First-principles data

When the gas-phase dissociation TiHCl⁺ → TiH + Cl⁺ is calculated with ωB97M-V//ωB97X-D3(BJ) (remark: not checked against measurements), the energy change on dissociation at 0 K is 10.08 eV.

We ran r2SCAN-D4//ωB97X-D3(BJ) on the ionizing collision of an electron with a free SbS$_{2}$ molecule producing SbS + S⁺ + 2e (remark: not checked against measurements) and found that its thermodynamic threshold (T = 0 K) is 13.08 eV.

We ran CCSD(T)//ωB97X-D3(BJ) on the O⁻ + PtBr⁺ ion-pair channel of gas-phase PtOBr under electron impact (remark: not checked against measurements; some of this molecule's thresholds have a large triples correction; a ground state's spin is unsure) and found that its thermodynamic threshold (T = 0 K) is 11.91 eV.

We ran RPBE//rev-vdW-DF2 on the surface reaction Sc(CH$_{3}$)Cl$_{2}$* + H* ⟶ ScCl$_{2}$* + CH$_{4}$* on the Al/Sc-terminated Al$_{3}$Sc(111) slab (remark: the saddle is only one stage's, and another may be higher; DFT didn't follow the whole path) and found that its ΔE‡ from the separately adsorbed reactants is 0.72 eV.

We ran transition-state theory on r2SCAN+rVV10 on tetrakis(dimethylamido)hafnium adsorbed on a full inhibitor layer of aniline (bound by aniline + OH* → C6H6N* + H2O; 2.7 per nm²), less one molecule per cell, on amorphous MoO3 with 4.1 OH per nm² (a model of molybdenum's native oxide) (1.46 nm² cell, gas at 10 Pa) (remark: not checked against measurements; one patch of a glass that a learned potential made; with estimated vibrations) and found that its log10(θ) at adsorption-desorption equilibrium for the intact molecule, 250 °C, reactions ignored is -0.2.

We ran rev-vdW-DF2 on r2SCAN+rVV10 geometries on the reaction Si-O + HF → Si-F + H-O of one molecule with one Si-O bond in borosilicate glass (BSG) with 4 B atoms per 15 Si atoms (Si$_{30}$B$_{8}$O$_{72}$ cell) (one site chosen for a low-lying TS, d(Si–O) = 1.62 Å, ∠Si–O–Si = 130°, 4 O on the attacked Si, 2 Si on the leaving O) (remark: the same calculation in r2SCAN+rVV10 missed its lab check on reaction energies; the glass is a bond-switching model; the attacked bond doesn't fully break) and found that its net reaction energy E$_{rxn}$ (reference: molecule in vacuum and empty glass matrix, negative values favorable) is 0.21 eV.

When Hf at the In position next to a Zn-site vacancy in indium gallium zinc oxide (InGaZnO$_{4}$) [P2/m, #10] (Ga and Zn ordered in rows, charge 0, spin 1/2, on the In site with 6 O at a mean 2.19 Å, about C1 symmetry, nucleus: Ga with 4 O at 1.84 to 1.88 Å, 2.42 Å from the atom with the most spin) is calculated with DD-PBE0 on HSE06 geometries (remark: this charge is never the stable one; the sign means little, as η is near 1), the C$_{Q}$(⁶⁹Ga) is 14.5 MHz.

We ran HSE06 on r2SCAN geometries on an O atom (bonded to 1 In and 3 Zn; 3.84 Å from the defect) at an O vacancy (charge +2; the missing O was bonded to 1 In and 3 Zn; nearest metals Zn at 2.1 Å, In at 2.2 Å, Zn at 2.3 Å, Zn at 2.4 Å and In at 3.4 Å) in amorphous In-Zn oxide (In:Zn = 1:3) (remark: such values missed their lab check; a learned potential made the glass; includes a lasting rearrangement of the glass) and found that its C_Q(¹⁷O) is -2.89 MHz.

We ran r²SCAN on an O atom (bonded to 1 In and 3 Ga; 2.79 Å from the defect) at an O vacancy (charge 0; the missing O was bonded to 2 In and 2 Ga; nearest metals In at 2.0 Å, In at 2.0 Å, Ga at 2.1 Å, Ga at 2.5 Å and Ga at 3.1 Å) in In-Ga-O in the amorphous phase (In:Ga at. ratio 1:5) (remark: not checked against measurements; a learned potential made the glass; with the core hole its sign may differ) and found that its initial-state O 1s core-level binding energy shift relative to the O average in the defect-free film is -0.36 eV and its O 1s binding energy shift without final-state effects, relative to the same atom in the absence of the defect is -0.01 eV.

When B on Dy's site in Dy2O3 [Ia-3] (on the 8a site with 6 O neighbours at a mean 2.28 Å) is calculated with HSE (remark: this charge state isn't settled), the nearest-neighbor B-O distance (charge state 0) is 1.39 angstrom, the distance of the B atom from the lattice site, charge 0 is 1.19 angstrom, the nearest-neighbor B-O distance (charge state -1) is 1.38 angstrom and the distance of the B atom from the lattice site, charge -1 is 1.20 angstrom.

When the reaction Si-H* + B2H6 → Si-B2H5* + H2 on H-terminated Si(110) (one H per top-layer Si atom) (10 Pa gas pressure, 1.25 nm² cell) is calculated with transition-state theory on ωB97M-V//r2SCAN+rVV10 (remark: r2SCAN+rVV10 missed its lab check on sticking probabilities; a lower path may exist), the Arrhenius activation energy of the reaction from the adsorbed state at 250 °C is 1.99 eV, the log10 of the forward rate constant from the adsorbed state (s⁻¹) at 250 °C is -7.6, the log10(k$_{rev}$/s⁻¹) at 250 °C is 6.8 and the log10 of the reactive sticking probability at 250 °C is -20.7.

We ran B2GP-PLYP-D3(BJ)//ωB97X-D3(BJ) on the Nb⁺ + O + 2e⁻ channel of gas-phase NbO electron ionization (remark: not checked against measurements; an atom's spin-orbit lowering may be too small) and found that its thermodynamic threshold (T = 0 K) is 14.46 eV.

When an adlayer of atomic H on N-terminated ε-TaN(10-11) (1.12 nm² cell) is calculated with rev-vdW-DF2, the work function at a coverage of 14.3 per nm² is 4.94 eV, the average Bader charge per adsorbate at a coverage of 14.3 nm⁻² is -0.24 e, the work function at a coverage of 17.9 per nm² is 4.53 eV, the average Bader charge per adsorbate at a coverage of 17.9 nm⁻² is -0.27 e, the work function at a coverage of 21.4 per nm² is 5.33 eV and the average Bader charge per adsorbate at a coverage of 21.4 nm⁻² is -0.23 e.

We ran r2SCAN+rVV10 on a C atom (bonded to 3 H and C; C-C 1.52 Å; one of 2 alike) of gaseous 1,3-diisopropyltriazene (Htriaz) (isolated molecule) and found that its bonded C–H distance is 1.09 angstrom.

We ran r²SCAN on a free-standing 1.95 nm thick (100) film of IrAl [Pm-3m] (13 atomic layers, both faces Al-terminated) (remark: the relaxation wasn't fully converged; magnetic here, unlike the bulk, perhaps spuriously) and found that its max. site magnetic moment is 0.20 μ_B, its minimum local magnetic moment (negative if antiparallel to the largest) is 0.00 μ_B and its signed sum of atomic magnetic moments in the 13-atom cell is 0.86 μ_B.

When an O atom (bonded to Mo, and to Si of the surface) of intact adsorbed MoOCl4 on clean (010) face of orthorhombic NiSi (Pnma, shortest axis b) (adsorbed at a surface density of 0.89 × 10¹⁴ per cm²) is calculated with r2SCAN+rVV10 (remark: the thin slab distorts; the surface is metastable, as it has a lower form; at best metastable, as a reacted form is lower), the bonded O–Mo distance is 1.84 angstrom, the O(adsorbate)-Si(surface) bond distance is 1.67 angstrom and the z − z(top heavy atom of the adsorbate-free surface) is 1.5 angstrom.

When the reaction [C4H9O3P]H* + MoO2Cl2 → [C4H9O3P]MoOCl2(OH)* at a full inhibitor layer of butylphosphonic acid (bound by BuPO3H2 → PC4H10O3* + ½ H2; 5.4 per nm²), less one molecule per cell, on W(110) (clean surface) (1.48 nm² supercell) is calculated with r2SCAN+rVV10 (remark: not checked against measurements; other bonds change too; the reference layer relaxed to a lower form), the reaction energy from the separated reactants to the adsorbed products is -3.22 eV.

We ran RPBE//r2SCAN+rVV10 on the etch step (*O)SiF3 + CF2(g) → SiF3-CF2-*O (CF2 inserting into the Si-O back bond; once the site has reacted with 1 HF) on amorphous SiO$_{2}$ slab carrying 4.1 F atoms per nm² of surface (at a site with one Si that starts bonded to F at 1.56, F at 1.57, F at 1.57 and O at 1.61 Å, whose 1.61 Å bond breaks, 1.45 nm² cell) (remark: r2SCAN+rVV10 missed its lab check on barriers; one patch of a glass that a learned potential made; one site of one small amorphous model; the surface is metastable, as it has a lower form) and found that its activation energy E$_{a}$ with respect to the adsorbed reactant state is 1.02 eV, its ΔE$_{TS}$ vs. isolated reactants is 1.08 eV, its back-reaction barrier is 1.44 eV and its effective activation energy E$_{a}$,eff (greatest rise from any state to any later state) is 1.08 eV.

When homolytic cleavage of the Ba–I bond in gaseous BaI is calculated with B2GP-PLYP-D3(BJ)//ωB97X-D3(BJ) (remark: not checked against measurements; the neutral has a lower form), the BDE(0 K) is 3.49 eV.

We ran PBE0-D3(BJ) on the gas-phase reaction Y(OiPr)3 + NH3 → Y(NH2)(OiPr)2 + iPrOH and found that its absolute wavenumber of the transition state's imaginary normal mode is 432 1/cm, its d(N-H) of the breaking bond in the transition state is 1.486 angstrom, its d(Y-O) of the breaking bond in the transition state is 2.293 angstrom, its forming O-H bond length in the transition state is 1.102 angstrom and its forming Y-N bond length in the transition state is 2.305 angstrom.

We ran PBEsol ΔSCF on r2SCAN+rVV10 geometries on a Ru atom (in C14H17Ru; bonded to 10 C) of the adsorbed product of the step Ru(EtCp)2 → C14H17Ru* + H* (Ru(EtCp)2 dissociates at a C-H bond of an ethyl's CH3) on bare Ru(0001) slab (adsorbed at a surface density of 0.99 × 10¹⁴ per cm²) (remark: its lab check passed, but had no case like this; the product may have lower forms; a charge-transfer final state, so the main line may lie higher; less sure for a transition metal in a compound) and found that its Ru 3d5/2 BE (vs. E$_{F}$, one-point calibration to experiment) is 280.25 eV and its Ru 3d5/2 binding energy shift relative to the substrate peak is 0.26 eV.

When an isolated system of one neutral rhodium atom and one neutral cadmium atom (lowest-energy spin-unrestricted solution found) is calculated with scalar-relativistic r2SCAN, the ⟨S²⟩ value at R = 1.4 Å is 0.76, the ⟨S²⟩ value at R = 1.5 Å is 0.75, the ⟨S²⟩ value at R = 1.6 Å is 0.75, the ⟨S²⟩ value at R = 1.8 Å is 0.75, the ⟨S²⟩ value at R = 2 Å is 0.79 and the ⟨S²⟩ value at R = 2.2 Å is 0.91.

When the reaction Ge (second layer) + Si (top layer) → Ge (top layer) + Si (second layer) (direct exchange between the top two layers; the two bonded atoms swap places directly, with no adatom or vacancy to help) on Cl-terminated Si(001)-(2×1) under −1.5% in-plane strain (2.29 nm² surface cell) is calculated with rev-vdW-DF2//r2SCAN+rVV10 (remark: not checked against measurements), the E$_{rxn}$ is 0.31 eV.

When a free-standing Hf$_{0.5}$Zr$_{0.5}$O$_{2}$ slab (parent phase: polar orthorhombic Pca21, orientation: (011), cation layers: 8) (polar axis along c, alternating Hf and Zr planes, 1 H$_{2}$O adsorbed per 37 Å² surface cell on each side) is calculated with r2SCAN+rVV10 (remark: not checked against measurements; includes the effect of the field from its faces' net charge; it may have no barrier to the lower form; only metastable), the surface excess energy per unit area relative to the parent crystal and gaseous H$_{2}$O at 0 K, averaged over both sides is 1.156 J/m^2, the energy with respect to the bulk monoclinic (P21/c) phase and isolated H$_{2}$O at 0 K is 376.8 meV per cation and the ΔE above the lowest-energy configuration found for the same film is 10 meV per cation.

We ran optB88-vdW//rev-vdW-DF2 on the surface step CH$_{2}$CCCHCHC* + O* → CHCCCHCHC* + OH* on the (211) face of rhodium (remark: not checked against measurements) and found that its energy of reaction with all species adsorbed separately is -0.18 eV.

When a single O atom inserted into amorphous Ta$_{50}$C$_{25}$N$_{25}$ (mean over cells, most stable site half filled in equilibrium with ideal triplet O2 gas) is calculated with RPBE on rescaled r2SCAN geometries (remark: not checked against measurements; a most stable site has a host atom moved to another place, and a lower one may have been missed; a learned potential made the glass), the decadic logarithm of the 25 °C gas pressure in bars is -98.9, the decadic logarithm of the 100 °C gas pressure in bars is -77.1 and the decadic logarithm of the 400 °C gas pressure in bars is -38.6.

We ran HSE06 on r2SCAN geometries on a Ga atom (bonded to 5 O at 1.90 to 2.01 Å) in am-Ga$_{2}$O$_{3}$ (quenched structure 3, no defects) (remark: such values missed their lab check; a learned potential made the glass; the sign means little, as η is near 1) and found that its nuclear quadrupole coupling constant C_Q of ⁷¹Ga is -16.1 MHz.

When LaAuCd [P-62m] (r2SCAN structure) is calculated with PBEsol + Boltzmann transport with a constant mean free path (remark: the same calculation in r2SCAN missed its lab check; a component's sign depends on the scattering that is assumed), the low-field Hall coefficient R$_{0}$ for H ∥ a at T = 295 K is -0.136 ×10⁻¹⁰ m³/C, the ordinary Hall coefficient R$_{0}$ in the low-field limit (T = 295 K, H ∥ c, negative for electrons) is 2.19 ×10⁻¹⁰ m³/C and the ordinary Hall effect (OHE) coefficient averaged over orientations at 295 K (weak field, negative for electrons) is 0.640 ×10⁻¹⁰ m³/C.

When the reaction CoCp2 → C10H9Co* + H* (by C-H scission; CoCp2 = bis(cyclopentadienyl)cobalt) at a full inhibitor layer of acetylacetone (enol) (bound by Hacac → C5H7O2* + ½ H2; 2.7 per nm²), less one molecule per cell, on Co(0001) (clean surface) (1.47 nm² supercell) is calculated with r2SCAN+rVV10 (remark: its electronic state is in doubt), the TS bond length of the reacting C–H pair is 1.59 angstrom, the TS bond length of the reacting H–Co pair is 1.51 angstrom and the TS bond length of the reacting C–Co pair is 1.90 angstrom.

When Se at the C position in 4H-CSi [P6$_{3}$mc, #186] (4H phase, 1×10²⁰ cm⁻³ neutral defects on C h sites) is calculated with HSE06 (partly with r2SCAN force constants) + T-matrix and Boltzmann transport (remark: the same calculation in r2SCAN missed its lab check; from a small supercell, whose images affect the defect strongly), the ⟨τ$_{ph}$-def⁻¹⟩ at 2 THz (IFC perturbation only) is 0.12 ns⁻¹, the ⟨τ$_{ph}$-def⁻¹⟩ at 3 THz (IFC perturbation only) is 0.69 ns⁻¹, the ⟨τ$_{ph}$-def⁻¹⟩ at 4 THz (IFC perturbation only) is 2.5 ns⁻¹, the ⟨τ$_{ph}$-def⁻¹⟩ at 6 THz (IFC perturbation only) is 23 ns⁻¹, the ⟨τ$_{ph}$-def⁻¹⟩ at 8 THz (IFC perturbation only) is 120 ns⁻¹ and the ⟨τ$_{ph}$-def⁻¹⟩ at 12 THz (IFC perturbation only) is 92 ns⁻¹.

When an O atom (bonded to 3 Ga at 1.86 Å) in amorphous In-Ga-Zn-O (In:Ga:Zn = 1:3:2) (quenched structure 1, no defects) is calculated with r²SCAN (remark: such values missed their lab check; a learned potential made the glass), the C_Q(¹⁷O) is 5.87 MHz and the asymmetry parameter η of the electric field gradient tensor is 0.09.

We ran ωB97M-V/C-PCM//B3LYP-D4 with no outer waters and a literature proton hydration energy on the aqueous deprotonation reaction [BiCl$_{2}$(H$_{2}$O)$_{6}$]⁺ → [BiCl$_{2}$(OH)(H$_{2}$O)$_{2}$] + H⁺ + 3 H$_{2}$O (remark: the same calculation in ωB97M-V/SMD missed its lab check) and found that its pKa (25 °C) is -2.0.